crystal & symmetry & system & functional & density of states within about 0.2 eV of the Fermi level [states/eV per atom] \\
\hline
(100)-oriented GaNi$_{2}$Ge$_{2}$ surface & Pmmn & d$_{slab}$ = 6.0 Å & DFT-PBEsol & 0.452 \\